{"formula": "Bi2O3", "sg": "P-421c", "xc": "the RPA on two polymorphs", "correction by the RPA to the energy above the start [meV per atom]": 0.0, "energy above the start by the RPA [meV per atom]": 0.0}
{"formula": "β-TeO3", "xc": "the RPA on two polymorphs", "correction by the RPA to the energy above the start [meV per atom]": 0.0, "energy above the start by the RPA [meV per atom]": 0.0}